Computed values

CC(C)O_ads on molybdenum (321); rev-vdW-DF2; shortest adsorbate-to-substrate C–Mo bond distance 2.10 Å; shortest adsorbate-to-substrate O–Mo bond distance 2.13 Å; C-C bond length of the adsorbed species 1.45 Å; C–O bond distance in the adsorbate 1.40 Å